Within GGA-PBEsol, monoclinic K₂CaI₄ in C2/m (on the lattice of CaTl2I4) is found to have a transverse speed of sound in a polycrystal of 1.377 km/s and an elastic Debye temperature of 133.7 K. monoclinic Ni₂MgO₃ in C2/c was studied in MACE-MPA-0 (machine-learned potential) (remark: not the ground state), where its transverse speed of sound in a polycrystal equals 4.238 km/s and its elastic Debye temperature equals 658.0 K. Within PET-OMat-S+D3(BJ) (machine-learned potential), triclinic Be₂Si₂P₃As in P1 (P1 order with 58% unlike pairs) is found to have a transverse speed of sound in a polycrystal of 4.623 km/s and an elastic Debye temperature of 594.8 K. tetragonal IrTaGe in P-42m was studied in PET-MAD-S 1.6 (machine-learned potential), where its transverse speed of sound in a polycrystal equals 2.247 km/s and its elastic Debye temperature equals 284.1 K. Within GGA-PBEsol, orthorhombic NbAu₃S₂Se₂ in Cmm2 is found to have a transverse speed of sound in a polycrystal of 1.676 km/s and an elastic Debye temperature of 188.2 K. orthorhombic AlIn₃YN₅ in Imm2 was studied in r²SCAN, where its transverse speed of sound in a polycrystal equals 2.898 km/s and its elastic Debye temperature equals 393.9 K. orthorhombic HfCa₂S₄ in Pbam was studied in GGA-PBEsol, where its transverse speed of sound in a polycrystal equals 2.801 km/s and its elastic Debye temperature equals 332.2 K. Within r²SCAN, monoclinic Rb₂AsSiH in P2₁/m is found to have a transverse speed of sound in a polycrystal of 1.554 km/s and an elastic Debye temperature of 171.8 K. monoclinic Fe₂S₃N in C2/m (C2/m order with 50% unlike pairs) was studied in PET-OMat-S (machine-learned potential), where its transverse speed of sound in a polycrystal equals 5.055 km/s and its elastic Debye temperature equals 726.2 K. rhombohedral GaIrFe₆ in R-3m was studied in GGA-PBEsol, where its transverse speed of sound in a polycrystal equals 2.683 km/s and its elastic Debye temperature equals 393.2 K. Within GGA-PBEsol, tetragonal PtCo₈ in I4/mmm (on the lattice of Co8Ni) is found to have a transverse speed of sound in a polycrystal of 3.445 km/s and an elastic Debye temperature of 525.0 K. LuLa3O in Pm-3m was studied in GGA-PBEsol, where its transverse speed of sound in a polycrystal equals 2.091 km/s and its elastic Debye temperature equals 233.5 K.